First-principles data

At the scalar-relativistic r2SCAN level, a pair of neutral Be and Hf atoms in vacuum (most stable electronic state found) shows an energy difference ΔE between the second-lowest and lowest electronic configurations found at a separation of 1.5 Å of 0.82 eV, an energy difference ΔE between the second-lowest and lowest electronic configurations found at a separation of 1.6 Å of 0.51 eV, an energy difference ΔE between the second-lowest and lowest electronic configurations found at a separation of 2 Å of 0.17 eV and an energy difference ΔE between the second-lowest and lowest electronic configurations found at a separation of 2.2 Å of 0.16 eV.

According to scalar-relativistic r2SCAN, a pair of neutral Cu and Zr atoms in vacuum (most stable electronic state found) has an energy difference ΔE between the second-lowest and lowest electronic configurations found at a separation of 2.2 Å of 0.02 eV.

At the scalar-relativistic r2SCAN level, an isolated neutral Al–Al atom pair (most stable electronic state found) shows an energy difference ΔE between the second-lowest and lowest electronic configurations found at a separation of 1.2 Å of 0.22 eV, an energy difference ΔE between the second-lowest and lowest electronic configurations found at a separation of 1.3 Å of 0.02 eV, an energy difference ΔE between the second-lowest and lowest electronic configurations found at a separation of 1.4 Å of 0.28 eV, an energy difference ΔE between the second-lowest and lowest electronic configurations found at a separation of 1.5 Å of 0.56 eV, an energy difference ΔE between the second-lowest and lowest electronic configurations found at a separation of 1.6 Å of 0.85 eV and an energy difference ΔE between the second-lowest and lowest electronic configurations found at a separation of 2.2 Å of 0.75 eV.

At the scalar-relativistic r2SCAN level, a pair of neutral Ge and Ir atoms in vacuum (most stable electronic state found) shows an energy difference ΔE between the second-lowest and lowest electronic configurations found at a separation of 2 Å of 0.53 eV.